Computed values

Calculations on cubic K4Cu3PdF12 (Im-3m) with DFT (r2SCAN) yield a calculated band gap of 0.00 eV. Calculations on monoclinic Hf2Pd6Au (C2/m) with DFT (r2SCAN) yield a plasma frequency of 3.53 eV, a rms Fermi velocity of 3.48 ×10⁵ m/s, a resistivity times mean free path of 15.8 ×10⁻¹⁶ Ω m², a lowest plasma frequency of 3.36 eV, a highest plasma frequency of 3.82 eV and a resistivity times mean free path along best axis of 14.5 ×10⁻¹⁶ Ω m². With r2SCAN shifted to the HSE06 gap, we obtain for cubic BiCu6O8 (Fm-3m) a direct absorption at 589 nm of 36 per μm and an efficiency of an ideal solar cell 0.5 μm thick by direct absorption of 12.7 %. With r2SCAN+rVV10 shifted to the HSE06 gap, we obtain for K2AgRhBr6 (P-3m1) a calculated onset above band gap of 0.22 eV, an onset of direct absorption at 10 per μm of 3.18 eV, a direct absorption at 589 nm of 0.00 per μm and an efficiency of an ideal solar cell 0.5 μm thick by direct absorption of 11.8 %. Calculations on monoclinic RbRaVS4 (P2_1/m) with r2SCAN+rVV10 yield a field gradient Vzz (Rb) of -1.64 ×10²¹ V/m², a field gradient's asymmetry (Rb) of 0.22, a quadrupole coupling size (Rb) of 5.28 MHz, a highest NQR line (Rb) of 2.66 MHz, a field gradient Vzz (Ra) of -13.9 ×10²¹ V/m² and a field gradient's asymmetry (Ra) of 0.77. With DFT (r2SCAN), we obtain for cubic Pd7Ge (Fm-3m) (remark: metallic, and in good metals electrons carry most of the heat) a bulk over shear modulus of 4.52, a longitudinal sound speed of 4.55 km/s, a transverse sound speed of 1.88 km/s, a mean sound speed of 2.13 km/s, a Debye temperature of 258 K and a minimum lattice thermal conductivity of 0.77 W/(m K). Calculations on hexagonal Zr4GeC2Bi (P-6m2) with DFT (r2SCAN) yield a calculated band gap of 0.00 eV. With DFT (r2SCAN), we obtain for Ag3HfF8 (Pm-3m) a formation energy of -2.38 eV/atom. With DFT (r2SCAN), we obtain for orthorhombic Sc6Ni2In (Immm) a mean Bader basin volume (Sc) of 15.3 Å³, a mean Bader basin volume (Ni) of 26.3 Å³ and a mean Bader basin volume (In) of 39.9 Å³. Calculations on monoclinic Ca5CuO6 (C2/m) with DFT (r2SCAN) yield a density of 3.81 g/cm³. Calculations on orthorhombic CsTcO4 (Pnma) with DFT (r2SCAN) yield an energy above hull of 0.0 meV/atom, a cohesive energy of 4.91 eV/atom and a density of 4.02 g/cm³. Calculations on ZrTa2N4 (Cmcm) with DFT (r2SCAN) yield a states at the Fermi level per eV per atom of its element (Zr 4d) of 0.46, a states at the Fermi level per eV per atom of its element (Ta 5d) of 0.89 and a states at the Fermi level per eV per atom of its element (N 2p) of 0.16. With DFT (r2SCAN), we obtain for tetragonal Ba2CuH5 (I4mm) a volume of 15.6 Å³/atom. Calculations on monoclinic BaCuOsO5 (C2/c) with DFT (r2SCAN) yield a sizes of spin moments (with spin-orbit coupling, Os) of 0.16 μB. Calculations on rhombohedral BaCaAg4In2 (R-3m) with DFT (r2SCAN) yield a states at the Fermi level of 0.58 per eV per atom. Calculations on hexagonal RbYTe2 (P6_3/mmc) with r2SCAN+rVV10 yield an electron density of states mass of 1.3 m_e, an effective density of conduction states at 300 K of 3.9e+19 per cm³, a distance to the next conduction band of 0.17 eV, a hole mass of 0.64 m_e, a hole density of states mass of 1.9 m_e and an effective density of valence states at 300 K of 6.7e+19 per cm³. Calculations on hexagonal SrGaSi (P6_3/mmc) with DFT (r2SCAN) yield an interband ε2 (3 eV) of 12 and an interband ε2 (5 eV) of 7.3. Calculations on tetragonal MgHf3 (I4/mmm) with DFT (r2SCAN) yield a formation energy of 0.10 eV/atom. With DFT (r2SCAN), we obtain for monoclinic Y3Pd4Al7 (C2/m) a states at the Fermi level per eV per atom of its element (Y 4d) of 0.79, a states at the Fermi level per eV per atom of its element (Pd 4d) of 0.17 and a states at the Fermi level per eV per atom of its element (Al 3p) of 0.39. With DFT (r2SCAN), we obtain for NbPd4Au (C2/m) a mean Bader basin volume (Nb) of 13.1 Å³, a mean Bader basin volume (Pd) of 15.7 Å³ and a mean Bader basin volume (Au) of 17.5 Å³. With r2SCAN+rVV10, we obtain for C7H12AlBCl6N2 (P21) a nearest neighbours (H–C) of 1.08 Å, a nearest neighbours (N–C) of 1.36 Å, a nearest neighbours (B–C) of 1.54 Å, a nearest neighbours (B–Cl) of 1.74 Å and a nearest neighbours (Al–Cl) of 2.13 Å. Calculations on orthorhombic Sc3IrGaAl2Ge2 (Amm2) with DFT (r2SCAN) yield a wavelength (dip in reflectance) of 490 nm and a reflectance (dip in reflectance) of 46 %. With DFT (r2SCAN), we obtain for orthorhombic CaCd3O4 (Cmmm) a field gradient Vzz (Ca) of 0.29 ×10²¹ V/m², a field gradient's asymmetry (Ca) of 0.29, a quadrupole coupling size (Ca) of 0.286 MHz and a highest NQR line (Ca) of 0.061 MHz. Calculations on orthorhombic La2PdSn4 (Amm2) with DFT (r2SCAN) yield an electrons per atom (filled shells, Sn 5s) of 1.4, a band centre from the Fermi level (filled shells, Sn 5s) of -7.26 eV, an electrons per atom (filled shells, Sn 5p) of 2.7 and a band centre from the Fermi level (filled shells, Sn 5p) of -2.34 eV.